Computed values

Mn8Ge (space group Fmmm)
functional: DFT (r2SCAN)
volume that the moments add: 37.30 %
magnetic deformation: 7.66 %